PBEsol predicts that R-phase bismuth ferrite (P = 10 GPa) has a lattice parameter a of 5.461 Å, a unit-cell edge length c of 13.04 Å, a density of 9.258 g/cc, a mean NN distance of 1.991 Å, a distance from iron to the closest atom in its first coordination shell of 1.907 Å and a longest Fe–X distance (X = first-shell neighbor) of 2.039 Å. Measurements on BiFeO3 (R3c) at ambient pressure find a density of 8.31 g/cm³ (polycrystal, pycnometer). Measurements on BiFeO3 (rhombohedral R3c) at ambient pressure find a = 5.58, c = 13.874 Å (powder, XRD Rietveld).